DFT results

DFT-PBEsol run on N1 Sc1 Ti1 (No. 62) finished: volume = 13.9 Å³ per atom
DFT (r2SCAN) run on Sc2C (discandium carbide) (No. 164) finished: volume = 18.0 Å³ per atom
hybrid DFT (HSE06) run on Ac4 Ag1 Cu3 O4 S3 Se1 (No. 8) finished: volume = 19.0 Å³ per atom
DFT-PBEsol run on F1 O4 V1 Zr1 (No. 12) finished: volume = 13.4 Å³ per atom
HISS run on Sr3CaAg8Al8 (I4mm) finished: volume = 22.0 Å³ per atom
hybrid DFT (HSE06) run on Ga1 Mo1 O3 (No. 15) (remark: not the ground state) finished: volume = 12.9 Å³ per atom
PET-OMAD-S (machine-learned potential) run on Mg6 Sr1 Zn4 (No. 187) finished: volume = 20.9 Å³ per atom
DFT-PBEsol run on Ca2 Mg1 Sr2 (No. 139) finished: volume = 40.7 Å³ per atom
MACE-MPA-0 (machine-learned potential) run on Sr4Al2Ge2AsP (Pm) finished: volume = 29.5 Å³ per atom
DFT-PBEsol run on CdAlAsSe (R3m) finished: volume = 25.1 Å³ per atom
DFT (r2SCAN) run on As1 Au1 Sr1 (No. 109) finished: volume = 25.1 Å³ per atom
hybrid DFT (HSE06) run on Al4 Ca1 Cu1 Pt1 Sr1 (No. 6) finished: volume = 20.9 Å³ per atom
r2SCAN+SOC run on Ag3 Au1 Mg2 Y2 (No. 107) finished: volume = 20.9 Å³ per atom
DFT (r2SCAN) run on ZrRuAl (Cmcm) finished: volume = 17.1 Å³ per atom
DFT-PBEsol run on HfNi4P2 (P42/mnm) finished: volume = 11.8 Å³ per atom
PET-MAD-S 1.6 (machine-learned potential) run on Sn2 Y1 Zn1 (No. 129) finished: volume = 23.3 Å³ per atom
CHGNet 0.3.0 (machine-learned potential) run on Eu2 O2 S1 (No. 164) finished: volume = 18.0 Å³ per atom
HSE06+D3 run on Bi1 In1 S1 (No. 12) finished: volume = 31.1 Å³ per atom
rVV10 run on Ag2 I6 Tc1 (No. 148) finished: volume = 32.5 Å³ per atom
DFT (r2SCAN) run on ordered Al0.5Ga0.5N (No. 8) finished: volume = 10.9 Å³ per atom
r2SCAN+D3(BJ)-ATM+SOC run on Ba1 Ga1 Zn3 (No. 107) finished: volume = 21.5 Å³ per atom
SevenNet-0 (machine-learned potential) run on Re3Ru (Imm2) finished: volume = 14.8 Å³ per atom
DFT-PBEsol run on ordered GaSc0.5Al1.5N2P (No. 8) finished: volume = 14.3 Å³ per atom
DFT-PBEsol run on Ge1 N3 Sr3 (No. 148) finished: volume = 18.7 Å³ per atom